Task: estimate the DFT-r2SCAN result for orthorhombic CoIrMnPb (space group Imm2).
Answer: longitudinal speed of sound in a polycrystal 4.033 km/s, transverse speed of sound in a polycrystal 1.914 km/s and elastic Debye temperature 257.1 K

Q: What does DFT-HSE06 give for cubic barium yttrium oxide (BaY₂O₄) (space group Fd-3m)?
A: The longitudinal speed of sound in a polycrystal is 5.611 km/s, the transverse speed of sound in a polycrystal is 2.682 km/s and the elastic Debye temperature is 345.9 K.

Task: estimate the SevenNet-l3i5 (machine-learned potential) result for Mn2IrSi (space group F-43m).
Answer: longitudinal speed of sound in a polycrystal 4.812 km/s, transverse speed of sound in a polycrystal 1.181 km/s and elastic Debye temperature 172.3 K

Q: What does PET-OMat-S (machine-learned potential) give for Sn7Si5 (space group Cm)?
A: The longitudinal speed of sound in a polycrystal is 4.171 km/s, the transverse speed of sound in a polycrystal is 2.361 km/s and the elastic Debye temperature is 246.4 K.

Q: What does MACE-MPA-0 (machine-learned potential) give for cubic AlCoHfRu (space group F-43m)?
A: The longitudinal speed of sound in a polycrystal is 5.513 km/s, the transverse speed of sound in a polycrystal is 3.022 km/s and the elastic Debye temperature is 410.7 K.

Task: estimate the PET-OMAD-S (machine-learned potential) result for monoclinic Al₃As₃Ga₃P₂Sb (space group Cm).
Answer: longitudinal speed of sound in a polycrystal 5.263 km/s, transverse speed of sound in a polycrystal 2.994 km/s and elastic Debye temperature 349.7 K

Task: estimate the DFT-PBEsol result for rhombohedral ordered Zn₀.₇₅Cd₀.₂₅Se₂ (space group R-3).
Answer: longitudinal speed of sound in a polycrystal 4.078 km/s, transverse speed of sound in a polycrystal 2.093 km/s and elastic Debye temperature 252.3 K

Q: What does MACE-MPA-0 (machine-learned potential) give for rhombohedral NpRh₃ (space group R-3m)?
A: The longitudinal speed of sound in a polycrystal is 4.684 km/s, the transverse speed of sound in a polycrystal is 2.226 km/s and the elastic Debye temperature is 293.8 K.